Calculated properties

According to PBEsol ΔSCF on r2SCAN+rVV10 geometries, a Co atom (bonded to N and 3 C) of intact adsorbed Co(CO)3(NO) on clean Ir(111) surface (adsorbed at an areal density of 0.98/nm²) (remark: not checked against measurements; at best metastable, as a reacted form is lower; less sure for a transition metal in a compound) has a ΔBE(Co 2p3/2) vs. Co bonded to N and 3 C in Co(CO)3(NO)(g) (adsorbate-free surface work function added) of -2.92 eV.
According to r2SCAN on HSE06 geometries, a selenium–hydrogen defect pair (Se_Si–H_i) in c-Si (charge 0, spin 1/2, about C3v symmetry, nucleus: Se with 3 Si at 2.45 Å, part of the defect, 2.45 Å from the atom with the most spin) (remark: the cell is far too small for this state) has a ∫(ρ↑ − ρ↓) dV over the atom's Voronoi cell of 0.037 electrons.
According to r2SCAN, Co segregated to the Ir(111)/Ru(0001) coherent interface (lowest-energy site, 1 solute atom per 0.77 nm², 1:1 coincidence of surface unit cells, 0° in-plane rotation, Ru strained by 0.5% and 0.5%) (remark: an idealized interface, with no sites tried inside the Ru) has a d_min(Co-Ir) at the Co solute of 2.69 Å, a Bader charge of solute Co of 0.60 e, a Hirshfeld-projected local moment on the Co impurity atom of 1.96 Bohr magnetons and a V_Vor(Co solute) of 14.0 Å3.
At the PW6B95-D3(BJ)//ωB97X-D3(BJ) level, the product adduct in the gas-phase ligand-exchange reaction of MoO2F2 with TiCl4 to give MoO2ClF and TiCl3F (spin multiplicity 1) (remark: not checked against measurements) shows an enthalpy minus the summed enthalpies of the isolated reactants, all at 298 K of -35.4 kJ mol⁻¹.
According to HSE06-D3(BJ)//r2SCAN+rVV10, the reaction O-H* + Ga(acac)3 → O-Ga(acac)2* + Hacac (first ligand exchange) on hydroxylated β-Ga2O3(010) with 5.8 terminal and 5.8 bridging OH/nm² (1.37 nm² simulation cell) (remark: r2SCAN+rVV10 missed its lab check on barriers) has an activation barrier from the adsorbed state of 1.01 eV, a TS energy vs. separated reactants of -0.40 eV and a reverse barrier (from the adsorbed state) of 0.97 eV.
According to PBEsol at r2SCAN's lattice, Ge on La's site next to interstitial H in hexagonal La2O3 in P-3m1 (charge +2, C1 symmetry, local vibrational mode: the 3rd highest of 3 found about its light atoms, a bend or wag of H across its bond to O) has a harm. freq. of 889 cm^-1.
According to HSE06 on r2SCAN geometries, an In atom (with a share of the trapped electrons; neighbours O at 2.16, 2.16, 2.22 and 2.35 Å; nearest metal Ga at 2.66 Å; 5.17 Å from the defect) at interstitial H (charge -1; as a hydroxyl; nearest metals Ga at 2.5 Å, In at 2.7 Å, Ga at 2.7 Å, Ga at 2.9 Å and Ga at 2.9 Å) in amorphous indium-gallium oxide (1:5 In:Ga) (remark: such values missed their lab check, which had only other elements; a learned potential made the glass; metals trap two of the electrons, and in HSE06 such forms are almost never as stable as charge +1; the sign means little, as η is near 1) has a ¹¹⁵In quadrupolar coupling constant C_Q of 334 MHz and a quadrupolar asymmetry of 0.91.
At the r2SCAN with HSE06 band edges level, rhenium replacing indium (Re_In) in AlInP2 in P-4m2, tetragonal (remark: such peaks were too low in GaN) shows an emission peak energy for radiative electron capture in charge state +1 of 1.30 eV.
At the PBEsol at r2SCAN's lattice level, a vacancy–hydrogen defect pair (V_Zr–H_i) in ZrSiO4 in I4_1/amd, tetragonal (charge -1, C1 symmetry, local vibrational mode: the 3rd highest of 3, in a phonon gap) (remark: its lab check passed, but had no case like this; may lie within the host's longitudinal optical band) shows a harm. freq. of 702 cm^-1.
According to rev-vdW-DF2, an ordered monolayer of the thiol C7H8S (R-SH → RS* + ½ H2, R = benzyl) on bare Mo(110) (4.77 molecules per nm², 2 per cell) (remark: this kind of calculation missed its lab check; such changes were mostly too negative) has an overlayer-induced change in work function ΔW of -1.65 eV.
At the LC-ωPBE-D3(BJ)/SMD//B3LYP-D4 with no outer waters level, the aqueous conversion of [TaO(C2H4NO2)(OH)4]²⁻ (distorted octahedral, singlet, ligand bound by 1 amine N) to [TaO2(C2H4NO2)(OH)2]²⁻ (octahedral, singlet, ligand bound by 1 amine N and 1 carboxyl O) (balanced by liquid water; ligand, in any protonation state: glycinate) (remark: not checked against measurements) shows a standard free energy change ΔG° at 25 °C of 2.7 kJ mol⁻¹.
According to rev-vdW-DF2, SiH2CH3 adsorbed on Ru/Si-terminated CsCl-type RuSi(110) precovered with 16.5 Ru per nm² (0.97 nm² cell) (remark: the program warned about an electronic state) has a sum of net atomic Bader charges over the adsorbate of 0.32 e, a work function shift upon adsorption of -0.35 eV and a highest adsorbate normal-mode frequency (harmonic approximation) of 3012 cm^-1.
At the r2SCAN+rVV10 on r2SCAN geometries level, a single Ni impurity atom in low-density glassy SiO2 (q = +1, midgap Fermi level, mean over the most stable site in each supercell) (remark: not checked against measurements; the glass is a bond-switching model) shows a heat of solution relative to bulk Ni of 2.45 eV and a solution energy relative to a free nickel atom of -2.40 eV.
At the r2SCAN level, an O atom (bonded to 1 Ga and 3 Zn at 1.95 to 2.02 Å) in amorphous gallium-zinc oxide (1:5 Ga:Zn) (no defects, quench #3) (remark: such values missed their lab check; a learned potential made the glass) shows a nuclear quadrupole coupling constant C_Q of ¹⁷O of -1.43 MHz and a quadrupolar asymmetry of 0.53.
At the r2SCAN ΔSCF on r2SCAN+rVV10 geometries level, a C atom (in C4H10AlO; bonded to 3 H and C; 0.6 Å above the adsorbate-free surface's top heavy atom) of the adsorbed product of the step O-H* + AlMe2(OiPr) → O-AlMe(OiPr)* + CH4 on chlorinated α-Al2O3(0001), with 5.1 terminal Cl and 5.1 bridging OH per nm² (coverage 0.73 per nm²) (remark: its lab check passed, but had no case like this; the product may have lower forms) shows a binding energy Eb of the carbon 1s level with respect to the vacuum level of the surface without adsorbates (calibrated to one measured line) of 291.09 eV.
At the r2SCAN+rVV10 level, a nonpolar o-phase (Pbcn) ZrO2 (011) film with 8 layers of metal ions and vacuum on both sides (5.0 x 5.6 x 5.2 Å reference cell for hkl, uncovered surfaces) (remark: not checked against measurements; the Pbcn crystal isn't quite a minimum; it may have no barrier to the lower form; only metastable) shows a surface energy per unit area (mean of both faces) of 1.88 J m⁻² and an excess energy over the most stable geometry identified for the same slab of 31 meV per cation.
At the PBEsol level, perovskite-phase BaZrO3 with 1 aluminum substituted for zirconium and 1 hydrogen interstitial for every 8 formula units (0 K clamped monodomain response, lowest-energy atomic arrangement found, zero-stress geometry in P1, axes apc ≤ bpc ≤ cpc) (remark: not checked against measurements; functionals disagree on whether it's polar; the cell is polar, so this may be a frozen ferroelectric's response) shows a dielectric constant along c between fields of ±1 MV/cm of 52.3, an induced polarization at 1 MV/cm in the stiffer direction along the c axis of 4.49 μC/cm², a Wst at 1 MV/cm (along c, stiffer sense) of 2.23 J/cm³, a field-induced polarization at 1 MV/cm along c (softer field polarity) of 4.60 μC/cm² and an energy stored per unit volume at 1 MV/cm with the field along c in the more easily polarised sense of 2.30 J/cm³.
At the HSE06-D3(BJ)//r2SCAN+rVV10 level, the etch step (*O)Si(OH)3 + H2O(g) + H2O(g) → *OH + H2O(g) + Si(OH)4(g) (H2O breaking the last Si-O back bond, with a second H2O as the proton's relay; once the site has reacted with 2 H2O) on amorphous Si2N2O with 1.7 × 10¹⁴ NH2/cm², 3.4 × 10¹⁴ OH/cm² and 3.4 × 10¹⁴ NH/cm² (reacting Si initially has O nearest neighbors at 1.62, 1.63, 1.63 and 1.68 Å and loses its bond to the one at 1.68 Å, 1.18 nm² cell) (remark: r2SCAN+rVV10 missed its lab check on barriers; a higher saddle may lie on the way; its edge-sharing tetrahedra may be unusually reactive; one patch of a glass that a learned potential made; one site of one small amorphous model; the saddle covers only a later part of the step; the surface is metastable, as it has a lower form) shows an energy barrier from the adsorbed reactants to the transition state of 1.60 eV and an ETS (relative to separated reactants) of 0.17 eV.
According to PBEsol ΔSCF on r2SCAN+rVV10 geometries, a surface Hf atom (bonded to 3 O and 4 F, and to N of the adsorbate; 1.8 Å below the adsorbate-free surface's top heavy atom) beside intact adsorbed NMe3 on fluorinated (-111) face of monoclinic-phase HfO2 carrying 18.3 fluorine atoms per square nanometer (adsorbed at an areal density of 0.76/nm²) (remark: its lab check passed, but had no case like this; the surface is metastable, as it has a lower form; its calibration, in a metal, may not carry over; a bond of the surface opens; less sure for a transition metal in a compound) has a binding energy Eb of the hafnium 4f7/2 level with respect to the vacuum level of the surface without adsorbates (calibrated to one measured line) of 24.33 eV.
At the PBEsol ΔSCF on r2SCAN geometries level, an added Al atom (bonded to 1 O at 1.79 Å and 4 N at 2.09 to 2.15 Å; 0.3 Å outside the electrode's outer plane) at Al on Ti's site (0.3 Å outside the electrode's outer plane) in a stack of a-Ta2O5 between two TiN(001) contacts (5.2 extra O/nm²) (remark: atoms' shifts narrowly missed their lab check; one small model of the interface; the oxide's binding energies are probably too high) shows an Al 2p core-electron binding energy (CEBE) from the Fermi level, with one-line calibration to experiment of 74.40 eV.
At the RPBE//rev-vdW-DF2 level, the reaction Zr(CH3CH(CH2)CH3)CpCl2* + H* → ZrCpCl2* + CH3CH(CH3)CH3* on Al-terminated D023-ZrAl3(110) shows an energy barrier measured from the isolated adsorbed reactants of 0.37 eV.
According to PBEsol ΔSCF on r2SCAN+rVV10 geometries, an O atom (in C2H7NOSb; bonded to H and Sb; accepting an H bond from O) of the adsorbed product of the step O-Sb(NMe2)2* + H2O → O-Sb(NMe2)(OH)* + HNMe2 (earlier: Sb(NMe2)3 binds at O-H and loses NMe2 as HNMe2) on (101)-oriented α-cristobalite SiO2 with a single-silanol surface concentration of 4.9 × 10¹⁴ cm⁻² (adsorbed at an areal density of 0.61/nm²) (remark: its lab check passed, but had no case like this; the product may have lower forms; less sure, as electrons probably drifted into a level that the hole pulls down) has a binding energy Eb of the oxygen 1s level with respect to the vacuum level of the surface without adsorbates (calibrated to one measured line) of 538.21 eV and a XPS chemical shift of O 1s from the substrate component of 0.26 eV.
At the harmonic transition-state theory on r2SCAN+rVV10//rev-vdW-DF2 level, the reaction MoI4* + Si* → MoI3* + SiI* on Si-terminated Mo3Si(110) precovered with 8.9 Si per nm² (periodic surface cell of 1.35 square nanometres) (remark: the same calculation in rev-vdW-DF2 missed its lab check on clean surfaces' barriers; may be too fast, as any rise to the separated fragments isn't counted) shows a log10 k_fwd (s⁻¹ per site, unit coverages) at 200 °C of 4.9, a log10 k_fwd (s⁻¹ per site, unit coverages) at 300 °C of 6.3 and a log10 k_fwd (s⁻¹ per site, unit coverages) at 400 °C of 7.2.
According to PBE0-D4//rev-vdW-DF2, solid In2(C2H6NO)2(Et)4 (C2H6NO has SMILES NCC[O-]) (molecular crystal, space group P21/c, 2 formula units per primitive cell, hypothetical packing copied from the Al analogue) (remark: the same calculation in rev-vdW-DF2 missed its lab check on differences between like compounds; melting and decomposition are ignored; this method overstates metal-organics' vapor pressures, on average over tenfold) has a base-10 logarithm of the vapor pressure in Pa at 25 °C of -2.1, a base-10 logarithm of the vapor pressure in Pa at 75 °C of 0.8, a base-10 logarithm of the vapor pressure in Pa at 125 °C of 2.9, a base-10 logarithm of the vapor pressure in Pa at 175 °C of 4.5 and a sublimation temperature T_sub at a vapour pressure of 1 mmHg of 379 K.